Computed values

* Hf3ZrS2Se6 (space group Cm), neutral Se vacancy (site 2 of 4), 36-atom cell, from the pure elements: PET-OMat-S+D3(BJ) (machine-learned potential) defect formation energy 2.92 eV
* Hg2TeBr3 (space group P2_1/c, no. 14), neutral Hg-site vacancy (4-fold site), 24-atom host supercell, chemical potentials taken from the elemental phases: PBEsol+D3(BJ) (remark: doubtful: it includes the strain energy of another functional's geometry) defect formation energy 1.96 eV
* MoTa4Si3C8 (space group P3m1, no. 156), neutral Si-site vacancy (site 2 of 3), 48-atom host supercell, chemical potentials taken from the elemental phases: r²SCAN defect formation energy 3.09 eV
* CrVTi4N6 (space group C2/m, no. 12), neutral Cr on the Ti site (site 2 of 2), 24-atom host supercell, chemical potentials taken from the elemental phases: r²SCAN (remark: doubtful) defect formation energy 2.05 eV
* InRhRuTi (space group F-43m, no. 216), neutral Ti on the In site, 32-atom host supercell, chemical potentials taken from the elemental phases: OFR2 (remark: doubtful: it includes the strain energy of another functional's geometry) defect formation energy -0.80 eV
* SrYPt2P2 (space group P-3m1), neutral B interstitial, 24-atom cell, from the pure elements: vdW-DF-cx (remark: doubtful: it includes the strain energy of another functional's geometry) defect formation energy 1.56 eV
* Cu5AgNi (space group I4mm, no. 107), neutral Cu on the Ag site, 35-atom host supercell, chemical potentials taken from the elemental phases: r²SCAN defect formation energy -0.23 eV
* TiSnS3Se (space group P3m1), neutral O interstitial, 36-atom cell, from the pure elements: rev-vdW-DF2 defect formation energy -1.19 eV
* CuTa4Te4Se4 (space group F-43m, no. 216), neutral Se-site vacancy, 52-atom host supercell, chemical potentials taken from the elemental phases: PBEsol defect formation energy 3.68 eV
* SnPbMg2Se4 (space group Pmm2, no. 25), neutral Se-site vacancy (site 1 of 4), 32-atom host supercell, chemical potentials taken from the elemental phases: HSE06 defect formation energy 2.99 eV
* SnAg3Mg4 (space group R-3m, no. 166), neutral Mg on the Sn site, 32-atom host supercell, chemical potentials taken from the elemental phases: optB88-vdW (remark: doubtful: it includes the strain energy of another functional's geometry) defect formation energy 0.26 eV
* HfSc14Mg (space group P4/mmm, no. 123), neutral native Sc interstitial, 32-atom host supercell, chemical potentials taken from the elemental phases: HSE06 (remark: doubtful: it includes the strain energy of another functional's geometry) defect formation energy 2.09 eV
* CuNiNb6 (space group I4/mmm, no. 139), neutral Cu-site vacancy, 32-atom host supercell, chemical potentials taken from the elemental phases: HSE06 (remark: doubtful: it includes the strain energy of another functional's geometry) defect formation energy 1.60 eV
* GaInAg2Sr (space group Imm2, no. 44), neutral native Ga interstitial, 25-atom host supercell, chemical potentials taken from the elemental phases: PET-OMat-S (machine-learned potential) defect formation energy 0.91 eV
* Ca4Sr3Ba2 (space group C2/m, no. 12), neutral native Ba interstitial, 36-atom host supercell, chemical potentials taken from the elemental phases: r²SCAN defect formation energy 1.36 eV
* CuAgBa2 (space group P-1, no. 2), neutral Ag-site vacancy, 32-atom host supercell, chemical potentials taken from the elemental phases: r2SCAN+SOC (remark: doubtful: it includes the strain energy of another functional's geometry) defect formation energy 0.79 eV
* TlK2Cl3 (space group Immm, no. 71), neutral Cl-site vacancy (site 2 of 2), 30-atom host supercell, chemical potentials taken from the elemental phases: r²SCAN defect formation energy 4.14 eV
* BeHg2Te3 (space group P3m1), neutral Hg vacancy (site 1 of 4), 36-atom cell, from the pure elements: PBEsol defect formation energy 0.73 eV
* PdCuLaSb2 (space group P4/nmm, no. 129), neutral Sb-site vacancy (4-fold site), 40-atom host supercell, chemical potentials taken from the elemental phases: vdW-DF3-opt2 (remark: doubtful: it includes the strain energy of another functional's geometry) defect formation energy 0.75 eV
* Mg3Zn4O7 (space group C2/m), neutral Zn vacancy (site 1 of 2), 42-atom cell, from the pure elements: LDA (remark: doubtful: it includes the strain energy of another functional's geometry) defect formation energy 4.74 eV
* LaMg4Ca3 (space group P4/mmm, no. 123), neutral Mg-site vacancy (next to 4 Ca and 4 La), 32-atom host supercell, chemical potentials taken from the elemental phases: HSE06 (remark: doubtful: it includes the strain energy of another functional's geometry) defect formation energy 1.18 eV
* ZrPbSc2O6 (space group R3, no. 146), neutral O-site vacancy (site 2 of 2), 30-atom host supercell, chemical potentials taken from the elemental phases: r2SCAN+rVV10 defect formation energy 5.97 eV
* TaNbC (space group P3m1), neutral C vacancy, 27-atom cell, from the pure elements: optPBE-vdW (remark: doubtful: it includes the strain energy of another functional's geometry) defect formation energy 2.91 eV
* Hf2ZrPd4Si4 (space group C2/m), neutral Hf-on-Pd antisite, 33-atom cell, from the pure elements: r²SCAN defect formation energy 2.23 eV